First-principles data

one H2 molecule on free-standing monolayer h-BN with a single N vacancy, the relaxed defect's two sides differ, and one is called the upper, in its physisorption well on the upper side by HSE06-D3(BJ) on r2SCAN+rVV10 geometries (remark: the molecule can also react with the sheet) => net magnetic moment 1 μB, calculated occupied–unoccupied gap at the Brillouin-zone centre (71-atom periodic sheet) 1.83 eV
La-decorated O vacancy (2 adjacent Hf replaced with 2 La) in the vicinity of the a-HfO2-on-a-InGa3Zn2O8 interface, 0.2 Å into the a-HfO2 from interface 1 by DFT-HSE06 (remark: one site in one model) => total spin magnetisation in charge state 0 0.00 μB
Ga vacancy near the interface of Al2O3 on GaN(0001), 4.2 Å into the GaN from interface 2 (N-face (000-1) GaN against Al2O3), site bonded to 4 N by DFT-HSE06 (remark: one site in one model; the defect moves or rebonds away from this site) => total spin magnetisation in charge state +3 0.00 μB, shortest N-N distance across the vacancy in charge state +3 1.26 Å
V_O with 2 added H near the m-HfO2(001)/a-SiO2 interface, defect depth 0.5 Å from interface 2, host m-HfO2 by DFT-HSE06 (remark: one site in one model; the passivant doesn't stay bonded at the defect) => total spin magnetisation in charge state +3 1 μB, largest Hirshfeld atomic magnetic moment, on Si, in charge state +3 0.69 μB